## 2H-aluminum nitride, N-site Ge (Ge_N), charge +2, spin 3/2, about C3v symmetry, nucleus: Al with 4 N at 1.85 to 1.94 Å and 1 Al at 2.61 Å, 4.63 Å from the atom with the most spin, mean of 3 alike
PBEsol on HSE06 geometries results
remark: the isotropic part lacks core polarization
isotropic component of the aluminum-27 hyperfine interaction: 4.58 MHz
²⁷Al anisotropic hyperfine constant b (A∥ = a + 2b): 0.83 MHz

## alpha-alumina (space group R-3c), defect pair of Al-site Ge and an O-site vacancy (Ge_Al–V_O), charge -2, spin 1/2, about C1 symmetry, nucleus: Al with 5 O at 1.87 to 2.05 Å, 2.34 Å from the atom with the most spin
DD-PBE0 on HSE06 geometries results
remark: the isotropic part lacks core polarization
isotropic component of the aluminum-27 hyperfine interaction: 37.8 MHz
²⁷Al anisotropic hyperfine constant b (A∥ = a + 2b): 4.05 MHz